Computed values

1. alpha-Si3N4, -1% biaxial strain in the (0001) plane: PBE electron effective mass m* 0.70 m_e [experiment: Si3N4 (amorphous): electron mass = 0.5 m_e (film, approximate value)]
2. Cs1 O8 P2 Sb1 [P-3, #147]: optB88-vdW hole effective mass (harmonic mean over directions) 2.503 m_e